Calculations on an O vacancy with added 2 H near the interface of amorphous HfO2 on amorphous In2O3 (0.6 Å into the amorphous In2O3 from interface 1) with r2SCAN (remark: one site in one model; one charge is only metastable; the glass itself may hold the carrier; the passivant doesn't stay bonded at the defect; includes a wider rearrangement of the stack; the same calculation in HSE06 missed its lab check) yield a Fermi level above the amorphous In2O3 VBM at which charge states +4 and +2 have equal formation energy of 2.08 eV.